Formula & Symmetry & System & Method & Remark & Result \\
\hline
rhombohedral GaAl$_{7}$N$_{4}$As$_{4}$ & No. 160 & - & PET-OMAD-S (machine-learned potential) & - & volume per atom 16 A^3/atom \\
Ta3Rh5 & Cmmm & - & HISS & - & calculated band gap E$_{g}$ 0.0 eV \\
triclinic ZnCd$_{2}$Al$_{2}$S$_{6}$ & No. 1 & constrained to the ZnCd$_{2}$Al$_{2}$Se$_{6}$ lattice & GGA-PBEsol & without LO-TO splitting & top zone-centre optical mode 394 1/cm \\
monoclinic YScNb$_{2}$O$_{8}$ & No. 3 & - & GGA-PBEsol & - & enthalpy of formation -3.2 eV per atom \\